Computed values

We ran LDA on monoclinic Zr₃HfSe₁₂ [Cm, no. 8] (+3% axial strain in the [010] direction) and found that its computed band gap is 0.60 eV. We ran HSE06 on rhombohedral Zn₄Be₃S₅Se₂ [R3m, no. 160] (strained +6.75% in shear between [11̄00] and [0001]) and found that its computed band gap is 3.71 eV.